| Formula | Space group | Functional | Result |
|---|---|---|---|
| Na2Bi5AuO11 | P4/mbm | r2SCAN shifted to the HSE06 gap | long-wavelength limit of the optical refractive index n_∞ 2.29; ε_inf 5.24; refractive index at a wavelength of 589 nm 2.40; birefringence in the long-wavelength limit 0.105; birefringence at 589 nm 0.117; direct-transition absorption onset at α = 1 × 10⁴ cm⁻¹ 3.24 eV |
| Tl2Cu3NpF12 | R-3m | r2SCAN+U+rVV10 | average Bader volume of Tl 34.0 Å3; average Bader volume of Cu 8.8 Å3; average Bader volume of Np 16.6 Å3; average Bader volume of F 15.2 Å3 |